SiO2/Si(110) system with nitrogen incorporation, Si atom (bonded to 3 Si at 2.35 to 2.37 Å; 0.0 Å from the defect's centre; 0.6 Å into the Si from the interface) at a Si dangling bond (backed by three Si, a centre of the Pb family) (charge -1; 0.6 Å into the Si from the interface) in a stack; hybrid DFT (HSE06) (remark: one small model of the interface); intrinsic-atomic-orbital (IAO) charge of Si (ground state): -0.33 e